Computed values

Within PET-OMat-S (machine-learned potential), PtRhAs (F-43m) is found to have a longitudinal wave velocity of the polycrystalline aggregate of 4.094 km/s, an aggregate shear-wave velocity VS of 1.544 km/s and an elastic Debye temperature θD of 204.6 K.
Nb3HfTa4C4 (P1) was studied in PBEsol, where its longitudinal wave velocity of the polycrystalline aggregate equals 5.369 km/s, its aggregate shear-wave velocity VS equals 2.637 km/s and its elastic Debye temperature θD equals 366.5 K.
Within PBEsol, TiWP (Pmmn) is found to have a longitudinal wave velocity of the polycrystalline aggregate of 5.862 km/s, an aggregate shear-wave velocity VS of 3.101 km/s and an elastic Debye temperature θD of 422.4 K.
ordered AgI0.25Cl0.75 (Pm-3m) was studied in PBEsol, where its longitudinal wave velocity of the polycrystalline aggregate equals 3.286 km/s, its aggregate shear-wave velocity VS equals 1.290 km/s and its elastic Debye temperature θD equals 155.1 K.
GaLa2Si2 (Immm) was studied in PBEsol, where its longitudinal wave velocity of the polycrystalline aggregate equals 4.613 km/s, its aggregate shear-wave velocity VS equals 2.631 km/s and its elastic Debye temperature θD equals 307.7 K.
Within MACE-MPA-0 (machine-learned potential), Na2RuZnC6N6 (Fm-3m) is found to have a longitudinal wave velocity of the polycrystalline aggregate of 6.181 km/s, an aggregate shear-wave velocity VS of 2.095 km/s and an elastic Debye temperature θD of 266.3 K.
Within PBEsol, Rb2I2Br3Cl (R3m) is found to have a longitudinal wave velocity of the polycrystalline aggregate of 1.967 km/s, an aggregate shear-wave velocity VS of 0.987 km/s and an elastic Debye temperature θD of 100.2 K.
V3P (Pm-3n) was studied in HSE06, where its longitudinal wave velocity of the polycrystalline aggregate equals 8.234 km/s, its aggregate shear-wave velocity VS equals 4.774 km/s and its elastic Debye temperature θD equals 689.2 K.
AlGa3In2NP5 (Cm) was studied in PET-MAD-S 1.6 (machine-learned potential), where its longitudinal wave velocity of the polycrystalline aggregate equals 5.738 km/s, its aggregate shear-wave velocity VS equals 3.237 km/s and its elastic Debye temperature θD equals 393.2 K.
Within PET-OMat-S (machine-learned potential), Ga2InBAs3P (Cm) is found to have a longitudinal wave velocity of the polycrystalline aggregate of 4.858 km/s, an aggregate shear-wave velocity VS of 2.780 km/s and an elastic Debye temperature θD of 329.6 K.
Ti2Zn3Ga (Pmm2) was studied in PBEsol, where its longitudinal wave velocity of the polycrystalline aggregate equals 5.861 km/s, its aggregate shear-wave velocity VS equals 3.503 km/s and its elastic Debye temperature θD equals 471.1 K.
K6OTe2 (Fm-3m) was studied in SevenNet-l3i5 (machine-learned potential), where its longitudinal wave velocity of the polycrystalline aggregate equals 2.981 km/s, its aggregate shear-wave velocity VS equals 1.696 km/s and its elastic Debye temperature θD equals 172.8 K.
Within PBEsol, ordered Ti0.5Zr1.5Ga (Fmm2) is found to have a longitudinal wave velocity of the polycrystalline aggregate of 5.334 km/s, an aggregate shear-wave velocity VS of 2.903 km/s and an elastic Debye temperature θD of 362.6 K.
ordered Al0.5Ga1.5Te3 (P1) was studied in r²SCAN, where its longitudinal wave velocity of the polycrystalline aggregate equals 3.063 km/s, its aggregate shear-wave velocity VS equals 1.811 km/s and its elastic Debye temperature θD equals 187.3 K.
Within LDA, CaMgIn2 (Fm-3m) is found to have a longitudinal wave velocity of the polycrystalline aggregate of 3.802 km/s, an aggregate shear-wave velocity VS of 2.028 km/s and an elastic Debye temperature θD of 235.6 K.
Within PBEsol, BAl4Sb5 (Cm) is found to have a longitudinal wave velocity of the polycrystalline aggregate of 4.785 km/s, an aggregate shear-wave velocity VS of 2.707 km/s and an elastic Debye temperature θD of 300.1 K.